{"compound": "Mg3In2Se6", "space_group": "R-3m, No. 166", "method": "HSE06", "computed band gap [eV]": 1.57}
{"compound": "Ti15GeO32", "space_group": "P-4m2, No. 115", "method": "r2SCANh", "computed band gap [eV]": 3.43}
{"compound": "CuMg2BS4", "space_group": "I-4, No. 82", "method": "HSE06", "computed band gap [eV]": 3.26}
{"compound": "AgAsO3", "space_group": "P-1, No. 2", "method": "r2SCAN+rVV10", "computed band gap [eV]": 0.79}